When Mn2AlB2 MAB phase (Cmmm) is calculated with DFT (PBE), the net spin moment is 0.15 μB/atom.
When cubic BiO3Rb (Pm-3m) is calculated with DFT-LDA, the electronic density of states near the Fermi level (within about 0.2 eV) is 0.419 states/eV per atom, the Voigt–Reuss–Hill shear modulus is 74.17 GPa, the modulus of elasticity (Hill average) is 176.0 GPa, the second-order elastic constant C11 is 237.4 GPa, the second-order elastic constant C12 is 21.66 GPa and the second-order elastic constant C44 is 57.49 GPa.
We ran DFT (PBEsol) on trigonal CCrTaW (P-3m1) (+2.4% uniaxial deformation along [0001]) and found that its electronic density of states near the Fermi level (within about 0.2 eV) is 0.855 states/eV per atom.
We ran MS2 on a freestanding sheet of Nb2SSe3 and found that its electronic density of states near the Fermi level (within about 0.2 eV) is 0.768 states/eV per atom.